Simulation summary

Calculations on monoclinic Ba$_{2}$Bi$_{2}$O$_{2}$S$_{3}$ (space group No. 12) with r2SCAN + SOC yield a S$_{undoped}$(900 K) of -25 μV/K. With HSE06 + SOC, we obtain for Ge2TeS2 (space group Cc) a S$_{undoped}$(900 K) of 26 μV/K. With r2SCAN + SOC, we obtain for Nb2Co2GaSb (space group I-42d) (remark: The undoped crystal's own electrons and holes change the coefficient by 10 μV/K or more up to 10¹⁹ per cm³ at 900 K, and the second set's often at heavier doping and lower temperature too. Those values hang on the gap, and on giving electrons and holes the same relaxation time. HSE06 gives these bands a gap of 1.22 eV) a S$_{a}$ (undoped, 600 K) of 61 μV/K, a S$_{a}$ (undoped, 900 K) of -65 μV/K, a thermopower S (undoped, c direction, 600 K) of -122 μV/K and a thermopower S (undoped, c direction, 900 K) of -102 μV/K. Calculations on monoclinic AgGaSe$_{3}$Zn (space group No. 8) with HSE06 + SOC yield a S$_{undoped}$(900 K) of -405 μV/K.